Relaxed structures from a DFT study of SiMe3Cl adsorbed on bare tetragonal SrTiO3(001), SrO-ended

They can include metastable forms and reference structures, such as a clean host or a free molecule. Learned potentials proposed many of the starting structures, and made any amorphous part.

A slab (C3ClH9O56SiSr24Ti16), relaxed in r2SCAN+rVV10 with the first 40 atoms held:
110
Lattice="11.0046 0 0 0 11.0046 0 0 0 29" pbc="T T F"
O 5.495 0.001 5
O 10.998 0.001 5
O 2.754 2.752 5
O 8.257 2.752 5
O 5.495 5.503 5
O 10.998 5.503 5
O 2.754 8.255 5
O 8.257 8.255 5
Sr 2.751 0.003 5.193
Sr 8.253 0.003 5.193
Sr 5.499 2.754 5.193
Sr 11.001 2.754 5.193
Sr 2.751 5.505 5.193
Sr 8.253 5.505 5.193
Sr 5.499 8.256 5.193
Sr 11.001 8.256 5.193
Ti 5.501 0.002 6.918
Ti 11.003 0.002 6.918
Ti 2.749 2.753 6.918
Ti 8.252 2.753 6.918
Ti 5.501 5.505 6.918
Ti 11.003 5.505 6.918
Ti 2.749 8.256 6.918
Ti 8.252 8.256 6.918
O 4.061 1.313 6.957
O 9.564 1.313 6.957
O 1.31 1.441 6.95
O 6.812 1.441 6.95
O 4.188 4.064 6.958
O 9.69 4.064 6.958
O 1.437 4.192 6.951
O 6.939 4.192 6.951
O 4.061 6.816 6.957
O 9.564 6.816 6.957
O 1.31 6.943 6.95
O 6.812 6.943 6.95
O 4.188 9.567 6.958
O 9.69 9.567 6.958
O 1.437 9.694 6.951
O 6.939 9.694 6.951
O 0 0.002 8.917
Sr 2.752 0.004 8.918
O 5.502 0.002 8.916
Sr 8.252 0.006 8.919
O 2.745 2.748 8.916
Sr 5.501 2.754 8.918
O 8.248 2.751 8.916
Sr 11.003 2.753 8.917
Sr 2.754 5.504 8.918
O 5.504 5.505 8.916
Sr 8.25 5.502 8.921
O 11.003 5.506 8.919
Sr 0.001 8.257 8.917
O 2.744 8.252 8.917
Sr 5.501 8.255 8.917
O 8.249 8.25 8.918
Ti 0.001 0.008 10.913
Ti 5.506 0.004 10.915
O 1.438 1.312 10.884
O 6.941 1.309 10.878
O 4.189 1.441 10.882
O 9.694 1.442 10.88
Ti 2.752 2.758 10.915
Ti 8.253 2.759 10.919
O 1.306 4.062 10.876
O 6.806 4.058 10.884
O 4.057 4.194 10.872
O 9.558 4.194 10.881
Ti 5.507 5.505 10.919
Ti 11.003 5.506 10.911
O 1.438 6.814 10.886
O 6.942 6.81 10.886
O 4.189 6.946 10.88
O 9.696 6.948 10.889
Ti 2.755 8.257 10.914
Ti 8.254 8.254 10.91
O 1.31 9.567 10.876
O 6.81 9.563 10.876
O 4.06 9.694 10.878
O 9.562 9.694 10.881
Sr 2.755 0.005 12.639
Sr 8.256 0.012 12.643
Sr 0 2.758 12.645
Sr 5.5 2.753 12.647
Sr 2.761 5.505 12.644
Sr 0.019 8.276 12.633
Sr 5.505 8.257 12.645
Sr 8.253 5.504 12.685
O 8.249 2.738 12.831
O 2.749 2.756 12.835
O -0.001 5.484 12.833
O 5.482 5.498 12.83
O 2.743 8.261 12.836
O 8.236 8.258 12.832
O 0 10.997 12.836
O 5.501 11.002 12.835
H 0.356 6.207 14.726
H 8.928 8.637 14.717
C 0.507 6.614 15.742
H 1.24 7.427 15.709
C 9.323 8.797 15.737
H 10.134 9.534 15.707
Cl 8.456 5.741 15.925
H 8.513 9.217 16.338
H 0.927 5.811 16.355
Si 9.899 7.188 16.461
C 9.918 7.208 18.32
H 10.192 6.231 18.722
H 8.942 7.482 18.724
H 10.649 7.938 18.677

A slab (C3ClH9O56SiSr24Ti16), relaxed in r2SCAN+rVV10 with the first 40 atoms held:
110
Lattice="11.0046 0 0 0 11.0046 0 0 0 29" pbc="T T F"
O 5.495 0.001 5
O 10.998 0.001 5
O 2.754 2.752 5
O 8.257 2.752 5
O 5.495 5.503 5
O 10.998 5.503 5
O 2.754 8.255 5
O 8.257 8.255 5
Sr 2.751 0.003 5.193
Sr 8.253 0.003 5.193
Sr 5.499 2.754 5.193
Sr 11.001 2.754 5.193
Sr 2.751 5.505 5.193
Sr 8.253 5.505 5.193
Sr 5.499 8.256 5.193
Sr 11.001 8.256 5.193
Ti 5.501 0.002 6.918
Ti 11.003 0.002 6.918
Ti 2.749 2.753 6.918
Ti 8.252 2.753 6.918
Ti 5.501 5.505 6.918
Ti 11.003 5.505 6.918
Ti 2.749 8.256 6.918
Ti 8.252 8.256 6.918
O 4.061 1.313 6.957
O 9.564 1.313 6.957
O 1.31 1.441 6.95
O 6.812 1.441 6.95
O 4.188 4.064 6.958
O 9.69 4.064 6.958
O 1.437 4.192 6.951
O 6.939 4.192 6.951
O 4.061 6.816 6.957
O 9.564 6.816 6.957
O 1.31 6.943 6.95
O 6.812 6.943 6.95
O 4.188 9.567 6.958
O 9.69 9.567 6.958
O 1.437 9.694 6.951
O 6.939 9.694 6.951
O 0.004 0 8.919
Sr 2.751 0.005 8.916
O 5.505 0.003 8.918
Sr 8.254 0.001 8.919
O 2.745 2.751 8.917
Sr 5.503 2.755 8.917
O 8.245 2.75 8.916
Sr 11.002 2.755 8.919
O 0.001 5.505 8.915
Sr 2.749 5.502 8.917
O 5.504 5.504 8.917
Sr 8.252 5.504 8.918
O 2.743 8.256 8.918
Sr 5.507 8.253 8.919
O 8.249 8.253 8.917
Sr 11 8.252 8.923
Ti 5.507 0 10.912
O 1.437 1.314 10.885
O 6.939 1.313 10.885
O 4.188 1.439 10.876
O 9.691 1.44 10.876
Ti 2.751 2.756 10.913
Ti 8.256 2.753 10.916
O 1.312 4.063 10.879
O 6.812 4.065 10.883
O 4.061 4.192 10.878
O 9.563 4.191 10.873
Ti 0 5.506 10.919
Ti 5.503 5.506 10.917
O 1.439 6.813 10.88
O 6.941 6.815 10.881
O 4.19 6.944 10.878
O 9.692 6.943 10.886
Ti 2.75 8.255 10.905
Ti 8.259 8.254 10.922
O 1.312 9.57 10.891
O 6.814 9.569 10.881
O 4.064 9.692 10.877
O 9.564 9.694 10.88
Ti 0.002 11.003 10.914
Sr 2.773 0.019 12.629
Sr 8.258 0.001 12.645
Sr 0 2.755 12.642
Sr 5.502 2.753 12.638
Sr 2.749 5.504 12.645
Sr 8.254 5.501 12.646
Sr 5.513 8.256 12.644
Sr 0.007 8.248 12.684
O 5.491 0.003 12.837
O 10.985 0.008 12.838
O 2.757 2.75 12.835
O 8.255 2.755 12.835
O 5.497 5.504 12.836
O 11 5.487 12.829
O 2.746 8.246 12.827
O 8.24 8.256 12.833
H 3.358 8.663 14.688
H 0.93 0.084 14.757
H 2.273 0.896 15.635
C 1.429 0.203 15.734
C 3.56 8.962 15.734
H 4.33 9.74 15.759
Cl 0.485 8.175 15.918
H 3.928 8.092 16.282
H 0.7 0.679 16.395
Si 1.968 9.578 16.454
C 1.978 9.612 18.314
H 2.236 8.634 18.725
H 1.004 9.902 18.711
H 2.718 10.333 18.671

A slab (C3ClH9O56SiSr24Ti16), relaxed in r2SCAN+rVV10 with the first 40 atoms held:
110
Lattice="11.0046 0 0 0 11.0046 0 0 0 29" pbc="T T F"
O 5.495 0.001 5
O 10.998 0.001 5
O 2.754 2.752 5
O 8.257 2.752 5
O 5.495 5.503 5
O 10.998 5.503 5
O 2.754 8.255 5
O 8.257 8.255 5
Sr 2.751 0.003 5.193
Sr 8.253 0.003 5.193
Sr 5.499 2.754 5.193
Sr 11.001 2.754 5.193
Sr 2.751 5.505 5.193
Sr 8.253 5.505 5.193
Sr 5.499 8.256 5.193
Sr 11.001 8.256 5.193
Ti 5.501 0.002 6.918
Ti 11.003 0.002 6.918
Ti 2.749 2.753 6.918
Ti 8.252 2.753 6.918
Ti 5.501 5.505 6.918
Ti 11.003 5.505 6.918
Ti 2.749 8.256 6.918
Ti 8.252 8.256 6.918
O 4.061 1.313 6.957
O 9.564 1.313 6.957
O 1.31 1.441 6.95
O 6.812 1.441 6.95
O 4.188 4.064 6.958
O 9.69 4.064 6.958
O 1.437 4.192 6.951
O 6.939 4.192 6.951
O 4.061 6.816 6.957
O 9.564 6.816 6.957
O 1.31 6.943 6.95
O 6.812 6.943 6.95
O 4.188 9.567 6.958
O 9.69 9.567 6.958
O 1.437 9.694 6.951
O 6.939 9.694 6.951
O 0.005 0.003 8.915
O 5.503 0.004 8.919
Sr 8.254 0.001 8.918
O 2.747 2.748 8.921
Sr 5.503 2.754 8.917
O 8.246 2.75 8.916
Sr 11.001 2.752 8.918
O 0.002 5.503 8.916
Sr 2.748 5.509 8.918
O 5.504 5.505 8.917
Sr 8.253 5.506 8.918
O 2.746 8.256 8.916
Sr 5.499 8.256 8.918
O 8.247 8.251 8.915
Sr 11.003 8.255 8.919
Sr 2.746 11.002 8.922
Ti 0 0.001 10.919
Ti 5.498 0.003 10.913
O 1.439 1.311 10.889
O 6.94 1.315 10.887
O 4.192 1.443 10.888
O 9.692 1.444 10.876
Ti 2.749 2.751 10.908
Ti 8.255 2.753 10.913
O 1.31 4.062 10.883
O 6.816 4.068 10.876
O 4.062 4.192 10.879
O 9.565 4.192 10.875
Ti 0 5.505 10.916
Ti 5.5 5.508 10.911
O 1.439 6.813 10.878
O 6.94 6.817 10.883
O 4.191 6.945 10.878
O 9.692 6.944 10.879
Ti 2.748 8.259 10.921
Ti 8.252 8.258 10.915
O 1.306 9.563 10.885
O 6.811 9.566 10.877
O 4.058 9.696 10.883
O 9.56 9.695 10.871
Sr 8.257 0.002 12.643
Sr 5.513 2.774 12.631
Sr 11.002 2.752 12.645
Sr 2.751 5.512 12.644
Sr 8.254 5.504 12.638
Sr 5.5 8.26 12.644
Sr 10.999 8.254 12.648
Sr 2.744 0.003 12.681
O 2.748 2.757 12.835
O 8.254 2.76 12.835
O 5.502 5.496 12.836
O 11 5.503 12.834
O 2.748 8.24 12.83
O 8.255 8.258 12.834
O 5.508 10.988 12.836
O 10.982 11.001 12.828
H 5.634 0.863 14.747
H 3.144 3.235 14.794
C 5.74 1.334 15.739
H 6.385 2.217 15.667
Cl 2.753 0.237 15.903
C 3.392 3.353 15.863
H 4.114 4.166 15.991
H 6.262 0.611 16.372
H 2.481 3.615 16.407
Si 4.093 1.757 16.493
C 4.145 1.686 18.35
H 4.485 0.71 18.702
H 4.837 2.442 18.733
H 3.162 1.881 18.782

A slab (C3ClH9O56SiSr24Ti16), relaxed in r2SCAN+rVV10 with the first 40 atoms held:
110
Lattice="11.0046 0 0 0 11.0046 0 0 0 29" pbc="T T F"
O 5.495 0.001 5
O 10.998 0.001 5
O 2.754 2.752 5
O 8.257 2.752 5
O 5.495 5.503 5
O 10.998 5.503 5
O 2.754 8.255 5
O 8.257 8.255 5
Sr 2.751 0.003 5.193
Sr 8.253 0.003 5.193
Sr 5.499 2.754 5.193
Sr 11.001 2.754 5.193
Sr 2.751 5.505 5.193
Sr 8.253 5.505 5.193
Sr 5.499 8.256 5.193
Sr 11.001 8.256 5.193
Ti 5.501 0.002 6.918
Ti 11.003 0.002 6.918
Ti 2.749 2.753 6.918
Ti 8.252 2.753 6.918
Ti 5.501 5.505 6.918
Ti 11.003 5.505 6.918
Ti 2.749 8.256 6.918
Ti 8.252 8.256 6.918
O 4.061 1.313 6.957
O 9.564 1.313 6.957
O 1.31 1.441 6.95
O 6.812 1.441 6.95
O 4.188 4.064 6.958
O 9.69 4.064 6.958
O 1.437 4.192 6.951
O 6.939 4.192 6.951
O 4.061 6.816 6.957
O 9.564 6.816 6.957
O 1.31 6.943 6.95
O 6.812 6.943 6.95
O 4.188 9.567 6.958
O 9.69 9.567 6.958
O 1.437 9.694 6.951
O 6.939 9.694 6.951
O 0.006 0 8.919
Sr 2.752 0.004 8.922
O 5.505 0.001 8.916
Sr 8.248 0.002 8.919
O 2.743 2.751 8.917
Sr 5.5 2.752 8.918
O 8.247 2.754 8.916
Sr 11.003 2.752 8.918
O 0.004 5.504 8.917
Sr 2.75 5.499 8.918
O 5.507 5.504 8.916
Sr 8.249 5.501 8.918
O 2.742 8.258 8.918
Sr 5.501 8.255 8.917
O 8.247 8.256 8.917
Sr 11 8.252 8.917
Ti 5.495 0 10.919
O 1.439 1.312 10.888
O 6.941 1.314 10.878
O 4.191 1.443 10.88
O 9.69 1.439 10.872
Ti 2.749 2.745 10.92
Ti 8.25 2.747 10.915
O 1.309 4.065 10.884
O 6.814 4.066 10.885
O 4.062 4.192 10.873
O 9.566 4.189 10.878
Ti 5.496 5.501 10.915
Ti 11.002 5.497 10.913
O 1.435 6.817 10.886
O 6.937 6.817 10.883
O 4.187 6.942 10.872
O 9.686 6.938 10.871
Ti 2.747 8.254 10.909
Ti 8.246 8.252 10.914
O 1.307 9.564 10.894
O 6.814 9.566 10.883
O 4.061 9.695 10.879
O 9.566 9.691 10.882
Ti 0 11.003 10.911
Sr 11 2.745 12.644
Sr 5.499 2.75 12.647
Sr 2.749 5.491 12.644
Sr 8.25 5.499 12.638
Sr 10.981 8.231 12.631
Sr 5.495 8.253 12.644
Sr 8.245 11.003 12.642
Sr 2.752 11.001 12.686
O 5.511 0.005 12.83
O 10.993 0.021 12.834
O 8.257 2.749 12.834
O 2.757 2.767 12.831
O 5.493 5.505 12.834
O 10.992 5.512 12.837
O 8.261 8.248 12.836
O 2.771 8.254 12.83
H 2.148 7.78 14.706
H 10.71 10.212 14.717
H 9.845 8.925 15.63
H 0.978 6.849 15.709
C 1.774 7.602 15.731
C 10.557 9.754 15.711
Cl 2.591 10.672 15.932
H 2.6 7.206 16.327
H 10.098 10.519 16.345
Si 1.165 9.201 16.45
C 1.121 9.18 18.308
H 0.395 8.439 18.655
H 2.095 8.917 18.724
H 0.828 10.151 18.709

A slab (C3ClH9O56SiSr24Ti16), relaxed in r2SCAN+rVV10 with the first 40 atoms held:
110
Lattice="11.0046 0 0 0 11.0046 0 0 0 29" pbc="T T F"
O 5.495 0.001 5
O 10.998 0.001 5
O 2.754 2.752 5
O 8.257 2.752 5
O 5.495 5.503 5
O 10.998 5.503 5
O 2.754 8.255 5
O 8.257 8.255 5
Sr 2.751 0.003 5.193
Sr 8.253 0.003 5.193
Sr 5.499 2.754 5.193
Sr 11.001 2.754 5.193
Sr 2.751 5.505 5.193
Sr 8.253 5.505 5.193
Sr 5.499 8.256 5.193
Sr 11.001 8.256 5.193
Ti 5.501 0.002 6.918
Ti 11.003 0.002 6.918
Ti 2.749 2.753 6.918
Ti 8.252 2.753 6.918
Ti 5.501 5.505 6.918
Ti 11.003 5.505 6.918
Ti 2.749 8.256 6.918
Ti 8.252 8.256 6.918
O 4.061 1.313 6.957
O 9.564 1.313 6.957
O 1.31 1.441 6.95
O 6.812 1.441 6.95
O 4.188 4.064 6.958
O 9.69 4.064 6.958
O 1.437 4.192 6.951
O 6.939 4.192 6.951
O 4.061 6.816 6.957
O 9.564 6.816 6.957
O 1.31 6.943 6.95
O 6.812 6.943 6.95
O 4.188 9.567 6.958
O 9.69 9.567 6.958
O 1.437 9.694 6.951
O 6.939 9.694 6.951
Sr 2.817 -0.001 8.927
O 2.693 2.745 8.92
O 8.282 2.715 8.923
Sr 5.505 2.766 8.925
Sr 11.002 2.825 8.944
O 0.031 5.486 8.908
Sr 2.755 5.507 8.943
O 5.505 5.499 8.903
Sr 8.237 5.499 8.932
Sr 0.011 8.193 8.917
Sr 5.495 8.246 8.926
O 2.703 8.282 8.924
O 8.256 8.312 8.911
O 5.526 10.982 8.897
Sr 8.183 11.003 8.916
O 11 0.006 8.96
Ti 0.002 0.009 10.769
O 4.212 1.429 10.782
O 4.202 6.963 10.843
O 9.688 6.974 10.782
Ti 5.492 0.004 10.906
O 6.957 1.305 10.873
Ti 2.749 2.747 10.948
Ti 8.258 2.76 10.947
O 6.806 4.058 10.867
O 4.045 4.205 10.868
O 9.555 4.189 10.852
Ti 5.473 5.495 10.924
Ti 10.99 5.51 10.935
O 1.44 6.812 10.912
O 6.943 6.817 10.857
Ti 8.241 8.24 10.914
O 6.822 9.573 10.882
O 4.063 9.696 10.873
O 1.419 1.282 10.977
O 9.727 1.418 11.028
O 1.299 4.058 11.004
Ti 2.749 8.232 10.963
O 1.285 9.592 10.997
O 9.592 9.729 10.996
Sr 8.185 0.002 12.647
Sr 2.819 0.007 12.675
Sr 5.499 2.739 12.663
Sr 8.221 5.51 12.672
Sr 5.499 8.236 12.651
Sr 10.955 8.191 12.663
O 5.503 0.02 12.819
O 2.938 2.623 12.774
O 8.213 2.79 12.839
Sr 0.001 2.884 12.833
Sr 2.725 5.446 12.837
O 5.495 5.524 12.817
O 10.813 5.619 12.771
O 2.812 8.232 12.843
O 8.233 8.215 12.823
O 0.04 10.982 13.299
Si 0.08 10.918 14.925
Cl 1.401 4.146 15.145
H 9.602 8.866 15.096
H 2.225 1.176 15.241
H 9.007 1.37 15.167
H 0.302 8.446 15.415
H 2.508 10.402 15.372
C 10.539 9.22 15.548
C 1.814 0.219 15.589
C 9.966 1.224 15.677
H 10.47 2.199 15.691
H 10.366 9.261 16.626
H 1.779 0.295 16.679
H 9.744 0.987 16.721

A slab (C3ClH9O56SiSr24Ti16), relaxed in r2SCAN+rVV10 with the first 40 atoms held:
110
Lattice="11.0046 0 0 0 11.0046 0 0 0 29" pbc="T T F"
O 5.495 0.001 5
O 10.998 0.001 5
O 2.754 2.752 5
O 8.257 2.752 5
O 5.495 5.503 5
O 10.998 5.503 5
O 2.754 8.255 5
O 8.257 8.255 5
Sr 2.751 0.003 5.193
Sr 8.253 0.003 5.193
Sr 5.499 2.754 5.193
Sr 11.001 2.754 5.193
Sr 2.751 5.505 5.193
Sr 8.253 5.505 5.193
Sr 5.499 8.256 5.193
Sr 11.001 8.256 5.193
Ti 5.501 0.002 6.918
Ti 11.003 0.002 6.918
Ti 2.749 2.753 6.918
Ti 8.252 2.753 6.918
Ti 5.501 5.505 6.918
Ti 11.003 5.505 6.918
Ti 2.749 8.256 6.918
Ti 8.252 8.256 6.918
O 4.061 1.313 6.957
O 9.564 1.313 6.957
O 1.31 1.441 6.95
O 6.812 1.441 6.95
O 4.188 4.064 6.958
O 9.69 4.064 6.958
O 1.437 4.192 6.951
O 6.939 4.192 6.951
O 4.061 6.816 6.957
O 9.564 6.816 6.957
O 1.31 6.943 6.95
O 6.812 6.943 6.95
O 4.188 9.567 6.958
O 9.69 9.567 6.958
O 1.437 9.694 6.951
O 6.939 9.694 6.951
Sr 2.825 0.002 8.929
O 2.668 2.729 8.912
O 8.278 2.721 8.916
Sr 5.517 2.763 8.925
Sr 10.986 2.823 8.922
O 0.028 5.487 8.897
Sr 2.756 5.504 8.928
O 5.508 5.506 8.898
Sr 8.241 5.477 8.935
Sr 0.021 8.182 8.916
O 2.701 8.306 8.93
O 8.255 8.33 8.931
O 5.531 10.978 8.915
Sr 8.177 11.003 8.944
Sr 5.505 8.249 8.954
O 0.01 10.985 8.957
O 4.183 1.477 10.765
O 4.039 4.21 10.834
O 6.966 6.788 10.85
O 4.197 6.958 10.842
O 9.738 6.962 10.779
Ti 10.983 10.993 10.751
Ti 5.486 0.002 10.938
O 6.986 1.273 10.884
Ti 2.749 2.738 10.922
O 6.793 4.039 10.853
O 1.292 4.051 10.881
O 9.554 4.21 10.861
Ti 5.508 5.497 10.899
Ti 10.99 5.495 10.895
O 1.45 6.809 10.882
Ti 8.255 8.236 10.949
O 4.024 9.733 10.895
O 9.777 1.468 10.983
Ti 8.248 2.696 10.977
Ti 2.769 8.245 10.97
O 6.772 9.533 11.033
O 9.55 9.774 11.042
O 1.418 1.26 11.053
O 1.246 9.585 11.062
Sr 2.771 5.487 12.64
Sr 2.849 0.005 12.732
Sr 5.468 2.79 12.656
Sr 10.996 2.865 12.685
Sr 8.236 5.475 12.661
Sr 10.982 8.111 12.691
O 5.372 0.25 12.768
O 2.817 2.804 12.82
O 8.228 2.84 12.836
O 5.483 5.499 12.809
O 10.983 5.505 12.822
O 8.39 8.058 12.785
O 2.807 8.183 12.848
Sr 5.527 8.164 12.848
Sr 7.954 10.783 12.969
Cl 10.959 0.003 13.86
O 6.574 9.461 14.636
H 4.039 0.646 15.121
H 6.918 1.571 15.088
H 3.613 9.917 15.29
C 4.174 10.751 15.732
Si 6.022 10.324 15.866
C 6.953 0.964 16.002
H 8.012 0.8 16.23
H 3.722 10.953 16.707
H 6.552 1.588 16.806
H 5.667 8.508 17.523
C 6.243 9.438 17.505
H 7.292 9.173 17.662
H 5.918 10.043 18.355

A slab (C3ClH9O56SiSr24Ti16), relaxed in r2SCAN+rVV10 with the first 40 atoms held:
110
Lattice="11.0046 0 0 0 11.0046 0 0 0 29" pbc="T T F"
O 5.495 0.001 5
O 10.998 0.001 5
O 2.754 2.752 5
O 8.257 2.752 5
O 5.495 5.503 5
O 10.998 5.503 5
O 2.754 8.255 5
O 8.257 8.255 5
Sr 2.751 0.003 5.193
Sr 8.253 0.003 5.193
Sr 5.499 2.754 5.193
Sr 11.001 2.754 5.193
Sr 2.751 5.505 5.193
Sr 8.253 5.505 5.193
Sr 5.499 8.256 5.193
Sr 11.001 8.256 5.193
Ti 5.501 0.002 6.918
Ti 11.003 0.002 6.918
Ti 2.749 2.753 6.918
Ti 8.252 2.753 6.918
Ti 5.501 5.505 6.918
Ti 11.003 5.505 6.918
Ti 2.749 8.256 6.918
Ti 8.252 8.256 6.918
O 4.061 1.313 6.957
O 9.564 1.313 6.957
O 1.31 1.441 6.95
O 6.812 1.441 6.95
O 4.188 4.064 6.958
O 9.69 4.064 6.958
O 1.437 4.192 6.951
O 6.939 4.192 6.951
O 4.061 6.816 6.957
O 9.564 6.816 6.957
O 1.31 6.943 6.95
O 6.812 6.943 6.95
O 4.188 9.567 6.958
O 9.69 9.567 6.958
O 1.437 9.694 6.951
O 6.939 9.694 6.951
Sr 2.814 0.019 8.916
O 5.525 0.025 8.897
O 2.715 2.719 8.924
O 8.26 2.696 8.91
Sr 0 2.821 8.924
Sr 5.493 2.761 8.925
O 0.027 5.526 8.908
Sr 2.753 5.509 8.949
O 5.507 5.501 8.904
Sr 8.236 5.513 8.926
Sr 0.002 8.188 8.935
Sr 5.506 8.249 8.932
O 2.683 8.262 8.922
O 8.277 8.285 8.922
Sr 8.184 10.999 8.921
O 0.015 10.995 8.961
O 9.539 4.175 10.785
O 4.208 6.96 10.84
O 4.062 9.731 10.78
Ti 0.007 10.994 10.77
O 6.944 1.306 10.875
O 4.191 1.452 10.882
Ti 8.243 2.76 10.912
O 1.289 4.044 10.874
O 6.799 4.051 10.86
O 4.047 4.201 10.867
Ti 5.481 5.513 10.921
Ti 11 5.492 10.935
O 6.955 6.807 10.869
O 9.709 6.96 10.871
O 6.819 9.569 10.877
Ti 5.495 11.001 10.908
O 1.414 1.278 10.998
O 9.715 1.406 10.988
Ti 2.75 2.776 10.961
O 1.451 6.802 11.013
Ti 8.268 8.243 10.951
Ti 2.761 8.256 10.951
O 1.268 9.575 11.026
O 9.581 9.73 10.994
Sr 8.191 0.011 12.648
Sr 5.501 2.766 12.652
Sr 10.982 2.808 12.673
Sr 8.236 5.473 12.664
Sr 5.518 8.248 12.673
Sr 2.83 10.982 12.668
O 2.781 2.791 12.845
O 8.222 2.784 12.822
O 10.826 5.372 12.77
O 5.494 5.499 12.819
Sr 0.011 8.115 12.817
O 8.226 8.224 12.838
O 2.966 8.372 12.776
O 5.5 10.995 12.819
Sr 2.747 5.549 12.856
O 0.006 0.036 13.305
Si 0.077 0.099 14.931
H 9.636 2.173 15.129
Cl 1.389 6.872 15.142
H 8.963 9.728 15.246
H 2.215 9.814 15.216
H 2.515 0.585 15.355
H 0.347 2.57 15.416
C 10.575 1.807 15.563
C 1.815 10.772 15.572
H 10.413 8.823 15.675
C 9.952 9.818 15.707
H 10.421 1.768 16.644
H 1.789 10.69 16.662
H 9.794 10.04 16.766

A slab (O56Sr24Ti16), relaxed in r2SCAN+rVV10 with the first 40 atoms held:
96
Lattice="11.0046 0 0 0 11.0046 0 0 0 25" pbc="T T F"
O 5.495 0.001 5
O 10.998 0.001 5
O 2.754 2.752 5
O 8.257 2.752 5
O 5.495 5.503 5
O 10.998 5.503 5
O 2.754 8.255 5
O 8.257 8.255 5
Sr 2.751 0.003 5.193
Sr 8.253 0.003 5.193
Sr 5.499 2.754 5.193
Sr 11.001 2.754 5.193
Sr 2.751 5.505 5.193
Sr 8.253 5.505 5.193
Sr 5.499 8.256 5.193
Sr 11.001 8.256 5.193
Ti 5.501 0.002 6.918
Ti 11.003 0.002 6.918
Ti 2.749 2.753 6.918
Ti 8.252 2.753 6.918
Ti 5.501 5.505 6.918
Ti 11.003 5.505 6.918
Ti 2.749 8.256 6.918
Ti 8.252 8.256 6.918
O 4.061 1.313 6.957
O 9.564 1.313 6.957
O 1.31 1.441 6.95
O 6.812 1.441 6.95
O 4.188 4.064 6.958
O 9.69 4.064 6.958
O 1.437 4.192 6.951
O 6.939 4.192 6.951
O 4.061 6.816 6.957
O 9.564 6.816 6.957
O 1.31 6.943 6.95
O 6.812 6.943 6.95
O 4.188 9.567 6.958
O 9.69 9.567 6.958
O 1.437 9.694 6.951
O 6.939 9.694 6.951
O 0.088 0.022 8.945
O 2.638 2.692 8.918
O 8.294 2.718 8.903
Sr 5.524 2.756 8.938
Sr 10.984 2.82 8.9
O 0.024 5.48 8.876
Sr 2.76 5.492 8.932
O 5.517 5.526 8.897
Sr 8.225 5.484 8.939
Sr 10.978 8.182 8.916
O 8.23 8.33 8.944
O 2.697 8.35 8.946
O 5.533 10.945 8.931
Sr 2.858 10.986 8.916
Sr 8.166 0.008 8.976
Sr 5.511 8.248 8.98
Ti 10.995 10.997 10.726
O 4.035 1.323 10.768
O 6.815 1.471 10.801
O 4.135 4.077 10.79
O 9.652 4.104 10.815
O 6.904 4.174 10.831
Ti 10.977 5.5 10.834
O 4.051 6.82 10.815
O 9.606 6.828 10.77
O 1.323 6.903 10.805
Ti 2.765 2.726 10.924
O 1.375 4.123 10.859
Ti 5.517 5.502 10.898
O 6.842 6.924 10.931
O 9.749 9.607 10.937
Ti 5.557 0.008 10.977
O 9.669 1.347 11.004
Ti 8.249 2.691 10.985
Ti 2.773 8.244 10.962
Ti 8.246 8.286 11
O 4.157 9.598 10.983
O 6.929 9.69 11.098
O 1.29 1.342 11.217
O 1.369 9.717 11.173
Sr 10.964 2.958 12.61
Sr 2.74 5.444 12.61
Sr 8.246 5.519 12.64
Sr 0.031 8.026 12.614
Sr 2.969 0.043 12.679
Sr 5.509 2.835 12.654
O 5.391 0.348 12.781
O 2.843 2.816 12.833
O 8.257 2.941 12.825
O 5.424 5.415 12.795
O 10.994 5.491 12.792
O 2.687 8.068 12.845
O 8.527 8.104 12.812
Sr 5.301 7.991 12.997
Sr 7.549 10.38 13.582
O 6.211 9.125 14.664
